Calculated properties

dried amorphous SiO<sub>2</sub> substrate with exposed, strained silicon sites and 1.4 × 10¹⁴ free OH groups per cm², C atom (bonded to 3 H and N; one of 10 alike) of intact adsorbed Ta(NMe2)5, θ = 0.69 nm⁻² by HSE06 ΔSCF on r2SCAN+rVV10 geometries (remark: its lab check passed, but had no case like this; one small patch, and a learned potential made the glass; the surface is metastable, as it has a lower form; at best metastable, as a reacted form is lower) -> C 1s binding energy (referenced to the vacuum level of the adsorbate-free surface, calibrated to one measured line) 291.76 eV
bare (0001)-oriented β-Si<sub>3</sub>N<sub>4</sub> surface, C atom (bonded to H, O and 2 C) of intact adsorbed AlMe2(OiPr), θ = 0.67 nm⁻² by PBEsol ΔSCF on r2SCAN+rVV10 geometries (remark: its lab check passed, but had no case like this; the surface is metastable, as it has a lower form; at best metastable, as a reacted form is lower) -> C 1s binding energy (referenced to the vacuum level of the adsorbate-free surface, calibrated to one measured line) 292.76 eV